First-principles data

Formula  Symmetry  Case  Method  Remark  Result
MgSc2Se  R-3m  -  r2SCAN+D3(BJ)-ATM  -  density of electronic states g(E) within roughly 0.2 eV on either side of the Fermi level 0.719 states/eV per atom; mean Fermi speed 3.223 10⁵ m/s
TiCl2  C2/m  freestanding sheet, 2-layer slab  LDA  -  ionization energy 4.82 eV
Hf3MnIr2  P4/mmm  -  PET-OMat-S (machine-learned potential)  -  softest optical mode frequency at q = 0 (negative if unstable) 64.16 1/cm
Hf4GePN2  P-6m2  (11-20) slab, 8.2 Å slab  HSE  doubtful: it includes the strain energy of another functional's geometry  surface energy σ 1.89 J/m2
hexagonal ZrO  -  ruthenium replacing zirconium (Ru_Zr) (6-fold site), 1 in every 18 substituted  r²SCAN  -  density of electronic states g(E) within roughly 0.4 eV on either side of the Fermi level 0.204 states/eV per atom
IrCoRhAl4  Amm2  -  r²SCAN  -  isotropic aggregate VS 3.424 km/s; Debye temperature derived from elastic moduli 470.2 K
Ti2VC  P63/mmc  -  HSE  doubtful: it includes the strain energy of another functional's geometry  formation energy -0.38 eV atom⁻¹
6R-TaS2  R3m  germanium replacing sulfur (Ge_S) (site 3 of 4), 1 in every 16 substituted  r2SCAN+D3(BJ)  -  length of lattice vector a 3.310 Å; lattice parameter c 36.04 Å; average distance from the dopant site to its 3 nearest neighbors 2.834 Å; relative change in mean atomic volume -1.118 %
Sn3O4  Pbam  (100) surface, 7.3 Å film  r²SCAN  -  ionization energy 5.52 eV
Co3Al4  R-3m  (0001) slab, 12.8 Å slab  HSE03  doubtful: it includes the strain energy of another functional's geometry  surface energy σ 1.81 J/m2
Ru2B3  P63/mmc  sulfur replacing boron (S_B) (6-fold site), 1 in every 24 substituted  PET-MAD-S 1.6 (machine-learned potential)  -  substitution energy E_sub 1.94 eV
TiPtSTe3  P3m1  phosphorus replacing sulfur (P_S), 1 in every 4 substituted  r²SCAN  doubtful: it includes the strain energy of another functional's geometry  substitution energy E_sub 1.29 eV